Task: estimate the r2SCAN result for model 2 of the a-SiO2/a-InGaZnO4 interface with a nearby oxygen vacancy (6.4 Å into the a-InGaZnO4 from interface 2) (remark: one site in one model; one charge is only metastable; the glass itself may hold the carrier; includes a wider rearrangement of the stack; a lower structure may be missing; the same calculation in HSE06 missed its lab check).
Answer: transition level above valence band of amorphous InGaZnO4 (+2/0) 2.37 eV